Simulation summary

When Al2MgSiP4 in Pmc21 is calculated with r2SCAN, of the electrons alone, at long wavelengths, the birefringence is 0.040 and the refractive index is 2.751.